trigonal InTi3S6 (space group P-3m1) by vdW-DF-C09 => density of states within about 0.4 eV of the Fermi energy 0.383 states/eV per atom